DFT results

Crystal; Space group; System; experiment; Functional; Remark; Result
eta-Cu2Ti4O; -; Fe_{Ti} defect (6-fold site), 1 in 16; -; r2SCAN; -; "unit-cell parameter a 11.35 Å; average nearest-neighbor distance at the 6-coordinate dopant site 2.420 Å; ΔV/V (per-atom volumes) -0.957 %"
CdZn4S3Te2; Imm2; (010) surface, 6.1 Å film; -; HISS+SOC; doubtful: it includes the strain energy of another functional's geometry; surface energy 0.40 J m⁻²
trigonal ScTeI; P3m1, No. 156; 2D sheet, 2 layers; -; r2SCAN+D3(BJ); doubtful; CBM depth below vacuum 3.61 eV
monoclinic Ga2In2STe5; Cm, No. 8; (0 1 0)-oriented surface, 4.2 Å film; -; HSE06; -; calculated E_g 2.01 eV
triclinic Ni4Pt3Co3Fe2; P-1, No. 2; -; -; PBEsol; -; ΔE_f -0.06 eV per atom
tetragonal PdRuZr2; P4/mmm, No. 123; (1 1 0)-oriented surface, 6.8 Å film; -; r2SCAN; -; calculated E_g 0.00 eV
hexagonal Ga2Au2Sb; P6_3/mmc, No. 194; (0001)-oriented surface, 6.4 Å film; -; MGGAC; -; electronic density of states near the Fermi level (within about 0.2 eV) 0.344 states/eV per atom
monoclinic Sc3AsTe; P2_1/m, No. 11; (1 0 0)-oriented surface, 19.2 Å film; -; HSE06; -; calculated E_g 0.00 eV
Mn3Si; P4/mmm; -; Mn3Si (DO3, Fm-3m): ordered moment 1.7 μB (for Mn, B site, neutron diffraction); PBEsol; doubtful: a label or description may not fit the structure that was computed; largest local spin magnetic moment μ_spin 1.751 μB
tetragonal Fe5Cr4; I4/mmm, No. 139; -; -; OFR2; doubtful: it includes the strain energy of another functional's geometry; ΔE_f 0.09 eV per atom
cubic FeKFr2F6; Fm-3m, No. 225; -; -; PBE0; -; "calculated maximum gap around the Fermi energy 5.962 eV; calculated energy of the lowest unoccupied state relative to the highest occupied state 5.962 eV; largest local spin magnetic moment μ_spin 4.347 μB"
Sr2AgB2S6; C2/m; -; -; r2SCAN; -; electronic density of states near the Fermi level (within about 0.4 eV) 0.125 states/eV per atom